DFT results

Cd4Hg3SeTe6 (P1) by evGW0@r2SCAN => calculated widest band gap in the vicinity of the Fermi level 0.455 eV, calculated electronic gap between occupied and empty levels 0.455 eV
Mg3CdZn2S6 (Cm, No. 8), Na dopant on a Mg site (site 1 of 3), on 1 of 9 sublattice sites by r2SCAN+D3(BJ) => calculated widest band gap in the vicinity of the Fermi level 2.783 eV, calculated electronic gap between occupied and empty levels 0.000 eV